First-principles data

1. ordered GaBr0.5Cl0.5 [Amm2]: PET-MAD-S 1.6+D3(BJ) (machine-learned potential) (remark: doubtful: it relaxed to a cell whose proportions differ from the given one's by over 8%) highest zone-centre vibration of the computed cell 332.6 cm⁻¹
2. MgLi2SnS4 (magnesium lithium tin sulfide) [I-42m]: HSE06 highest zone-centre vibration of the computed cell 367.6 cm⁻¹
3. AlBGaInP4 [Pm]: r2SCAN highest zone-centre vibration of the computed cell 667.0 cm⁻¹, energy of mixing from GaAl2BP4 and GaIn2BP4 in the Pm structure -7.331 meV/atom
4. intermetallic SrCdAl4 [Cmmm]: SevenNet-l3i5 (machine-learned potential) highest zone-centre vibration of the computed cell 294.9 cm⁻¹
5. Au3Cu3Hf3Ti2Zr [Cmm2]: SevenNet-0 (machine-learned potential) highest zone-centre vibration of the computed cell 204.2 cm⁻¹, energy of mixing from HfTiAuCu and HfZrAuCu in the P4mm structure 6.394 meV/atom
6. intermetallic Ni3PtAl8 [Pm-3m]: HSE06 (remark: doubtful) highest zone-centre vibration of the computed cell 371.3 cm⁻¹
7. ordered Cd0.5Zn0.5GeO2 [Pm]: MACE-MPA-0 (machine-learned potential) highest zone-centre vibration of the computed cell 575.4 cm⁻¹
8. HgPbS4SnZn [Pmm2]: PBEsol highest zone-centre vibration of the computed cell 253.7 cm⁻¹
9. A15 Fe [Pm-3n]: SevenNet-l3i5 (machine-learned potential) highest zone-centre vibration of the computed cell 213.1 cm⁻¹
10. rock-salt CaSe: r2SCAN highest zone-centre vibration of the computed cell 196.0 cm⁻¹
11. BaC2N2S2 [C2/c]: r2SCAN highest zone-centre vibration of the computed cell 2098 cm⁻¹
12. Ag2HgSnSe4 (silver mercury tin selenide) [I-42m]: PBEsol highest zone-centre vibration of the computed cell 220.0 cm⁻¹
13. C3GePb2SiSn [P1]: r2SCAN highest zone-centre vibration of the computed cell 715.9 cm⁻¹, energy of mixing from GeSi3C3Sn and GePb3C3Sn in the Cm structure -6.438 meV/atom
14. CsKBiF6 (cesium potassium bismuth fluoride) [P3m1]: r2SCAN highest zone-centre vibration of the computed cell 468.8 cm⁻¹
15. Ba2SrPbS4 (barium strontium lead sulfide) [P2/m]: r2SCAN highest zone-centre vibration of the computed cell 237.1 cm⁻¹
16. ordered Cs0.5K0.5NbO3 [R3m]: MACE-MPA-0 (machine-learned potential) highest zone-centre vibration of the computed cell 822.5 cm⁻¹
17. O4SeTe [Ima2]: PBEsol highest zone-centre vibration of the computed cell 798.1 cm⁻¹
18. SSb2SeTe [P2/m]: r2SCAN+D3(BJ) highest zone-centre vibration of the computed cell 218.7 cm⁻¹, energy of mixing from Sb2STe2 and Sb2SSe2 in the R-3m structure 2.886 meV/atom
19. GeN2OSi [P21]: PBEsol highest zone-centre vibration of the computed cell 982.5 cm⁻¹, energy of mixing from Si2N2O and Ge2N2O in the Cmc21 structure 2.519 meV/atom
20. ordered In0.2Ga0.4Al0.4P0.6Sb0.4 [Cm]: HSE06 highest zone-centre vibration of the computed cell 414.1 cm⁻¹, energy of mixing from Ga3Al2P3Sb2 and In3Al2P3Sb2 in the Imm2 structure 12.04 meV/atom
21. Na2AlGaSe4 [I-42m]: r2SCAN highest zone-centre vibration of the computed cell 375.2 cm⁻¹, energy of mixing from NaAlSe2 and NaGaSe2 in the I4/mcm structure 1.408 meV/atom
22. Br5ClNa2Th [Cm]: r2SCAN+D3(BJ) highest zone-centre vibration of the computed cell 254.7 cm⁻¹, energy of mixing from Na2ThBr6 and Na2ThCl6 in the P-31m structure 1.089 meV/atom
23. intermetallic NbOsRh2 [C2/m]: PET-OMAD-S (machine-learned potential) highest zone-centre vibration of the computed cell 222.1 cm⁻¹
24. P2Te3 [C2/m]: r2SCAN+D3(BJ) highest zone-centre vibration of the computed cell 304.3 cm⁻¹